cubic RuCoZnGe [F-43m, no. 216] was studied in DFT-PBEsol, where its theoretical energy gap equals 0.0 eV.
orthorhombic ScInN2 [Pmm2, no. 25] was studied in DFT-PBEsol, where its static dielectric constant ε_0 equals 45.
A two-dimensional (2D) nanosheet of brucite (MgH2O2) (2 layers) was studied in optB86b-vdW, where its m_e* equals 0.84 m_e.
When BN (P-6m2) is measured, a = 2.504, c = 6.661 Å (α, hexagonal). hexagonal BN (boron nitride) [P-6m2, no. 187] was studied in rVV10 (remark: doubtful), where its cell parameter along the c axis equals 6.629 Å.